Simulation summary

According to HSEsol, the (10-10) surface of La2Zn6Ge3 [P-62m] (19.7 Å film) (remark: doubtful: it includes the strain energy of another functional's geometry) has a specific surface energy of 1.2 J/m².

According to PET-MAD-S 1.6 (machine-learned potential), the (110) surface plane of monoclinic Ba3Zn4Ge2 [C2/m, No. 12] (16.5 Å slab) has a specific surface energy of 0.8 J/m².

At the DFT (PBEsol) level, the (010) surface of YNbO4 [P2/c] (16.2 Å film) shows a specific surface energy of 1.4 J/m².

According to rigid-ion Morse (force field), the (100) surface plane of orthorhombic Li2ZrO3 [Cmmm, No. 65] (6.3 Å slab) has a specific surface energy of 1.5 J/m².

At the rev-vdW-DF2 level, the (10-10) surface plane of MAX-phase V2GaC (7.5 Å slab) (remark: doubtful: it includes the strain energy of another functional's geometry) shows a specific surface energy of 3.1 J/m².

According to SevenNet-l3i5 (machine-learned potential), the (110) surface plane of cubic TaNbMoCr [F-43m, No. 216] (4.4 Å slab) has a specific surface energy of 2.0 J/m².

According to DFT (LDA), the (001) surface of RuAl2 [Fddd] (8.8 Å film) (remark: doubtful: it includes the strain energy of another functional's geometry) has a specific surface energy of 2.3 J/m².

At the DFT (PBEsol) level, the (010) surface of MnFeS3 [P21/m] (11.3 Å film) (remark: doubtful) shows a specific surface energy of 0.7 J/m².